First-principles data

PBEsol run on Al4In2PAs5 (space group Pm) finished: E_form = -0.36 eV/atom
MACE-MPA-0 (machine-learned potential) run on MoIr (space group R-3m) finished: E_form = -0.10 eV/atom